At the level of a mean-field microkinetic model on optB88-vdW//rev-vdW-DF2 (worse than guessing on published processes), MoSi2 deposited by thermal ALD (Mo(C6H6)2 pulse, then SiH3N(CH3)2 pulse) on Mo/Si-terminated tetragonal MoSi2(110) (doses: 10 Pa for 2 s then 100 Pa for 10 s, with 5 s purges) (remark: this model missed its lab check; the model has no sink for the precursor's carbon, so any that stays limits growth; no growth of MoSi2, with solid C favoured; that may be false, as this functional puts deposition too far uphill; not yet steady) shows a net Mo growth per cycle (200 °C) of 0.00 atoms/nm² and a net Si growth per cycle (200 °C) of 0.00 atoms/nm².